RPBE predicts that a B interstitial defect in nickel (Fm-3m, #225) (ferromagnetic state, most favorable site, B–Ni coordination number 6) has an energy quantum of the softest of the three localised boron vibrations with the host held fixed of 78 meV, an intermediate ħω of the three localized B modes in a rigid host lattice of 78 meV and a ħω_max of the three B modes (fixed host) of 78 meV.